crystal; system; method; remark; result
low-density non-crystalline InGaZnO4 (mass density 4.75 g/cm³); "O atom (neighbours Zn at 1.96 Å (which has 4 O), Zn at 2.03 Å (4 O), In at 2.08 Å (3 O), Zn at 2.22 Å (5 O); 3.09 Å from the defect) at an O vacancy holding one H (charge +1; as H on metal; the missing O was bonded to 1 In, 1 Ga and 1 Zn; nearest metals In at 2.0 Å, Zn at 2.0 Å, Ga at 3.4 Å, In at 3.6 Å and Zn at 4.1 Å)"; LAK ΔSCF on r2SCAN geometries; "not checked against measurements; a learned potential made the glass; without the cell's charged background, about 0.2 eV higher per unit of positive charge"; O 1s core-level binding energy shift relative to the O average in the defect-free film 0.27 eV
amorphous SiO2 with a methylated surface, used as a model of SiOCH, having 2.8 Si-CH3 and 1.4 OH per square nanometer; "reaction O-H* + CoCp2 → O-Co(C5H5)* + CpH (CoCp2 = bis(cyclopentadienyl)cobalt) at a full inhibitor layer of acetic acid (bound by AcOH + OH* → C2H3O2* + H2O; 0.7 per nm²), supercell area of 1.45 nm²"; rev-vdW-DF2//r2SCAN+rVV10; "not checked against measurements; one patch of a glass that a learned potential made; the slab may have a lower form"; "reaction energy before product desorption, relative to the separated reactants 0.38 eV; reaction energy from the separated reactants to the separated products 1.56 eV"
zircon-type hafnium orthosilicate; defect pair of a H interstitial and an O vacancy, charge -1, C1 symmetry, local vibrational mode: the 2nd highest of 2; r²SCAN; may lie within the host's longitudinal optical band; "harmonic frequency 1174 cm^-1; ¹⁸O-labelled mode wavenumber in the harmonic approximation (label replacing one ¹⁶O at 2.17 Å from the H of the defect) 1168 cm^-1"
gas-phase ion-pair formation e⁻ + SbEtCl2 → SbEtCl⁺ + Cl⁻ + e⁻; -; CCSD(T)//ωB97X-D3(BJ); not checked against measurements; thermodynamic threshold energy at 0 K 7.76 eV